Simulation summary

The (110) surface of Mo5As4 [I4/m] (13.5 Å film) was studied in DFT (r2SCAN) (remark: doubtful: it includes the strain energy of another functional's geometry), where its surface formation energy equals 1.06 J m⁻².
Within DFT (PBEsol), tetragonal TaSiAs(100) surface [P4/nmm] (slab thickness = 7.0 Å) is found to have a surface formation energy of 2.15 J m⁻².
Within DFT (LDA), ferroelectric orthorhombic HfO₂(100) surface (slab thickness = 10.4 Å) (remark: doubtful: it includes the strain energy of another functional's geometry) is found to have a surface formation energy of 2.02 J m⁻².
The (100) surface of BPS4 [I-4] (7.9 Å film) was studied in DFT (LDA) (remark: doubtful: it includes the strain energy of another functional's geometry), where its surface formation energy equals 0.79 J m⁻².
tetragonal zircon BiVO₄(110) surface (slab thickness = 10.3 Å) was studied in DFT (r2SCAN) (remark: doubtful: it includes the strain energy of another functional's geometry), where its surface formation energy equals 0.55 J m⁻².
A (100) slab of permingeatite (Cu₃SbSe₄) (slab thickness = 11.5 Å) was studied in DFT (PBE), where its surface formation energy equals 0.47 J m⁻².
Within PET-OMat-S (machine-learned potential), cubic CoN(110) surface [F4̄3m] (slab thickness = 9.0 Å) is found to have a surface formation energy of 1.05 J m⁻².
monoclinic ZrTiSi₂(010) surface [P2₁/m] (slab thickness = 7.4 Å) was studied in PET-MAD-S 1.6 (machine-learned potential), where its surface formation energy equals 1.98 J m⁻².